Within r2SCAN meta-GGA, SnGeSi2O8 (space group C2) (-1% biaxial strain in the (010) plane) is found to have a unit-cell parameter a of 7.044 Å, a cell length b of 7.120 Å, a lattice constant c of 7.112 Å, a theoretical density of 3.496 g/cm^3, an average distance from each atom to its closest neighbor of 1.660 Å and a min. Si–1NN distance of 1.622 Å.

Hf2GeSiO8 (space group I-4) was studied in DFT (PBE), where its unit-cell parameter a equals 4.815 Å, its lattice constant c equals 10.58 Å, its theoretical density equals 7.933 g/cm^3 and its average distance from each atom to its closest neighbor equals 1.793 Å.